At the PBEsol level, Cs4N3Cl3 in Cm shows a N-site bond distance averaged over the first neighbor shell of 1.300 angstrom.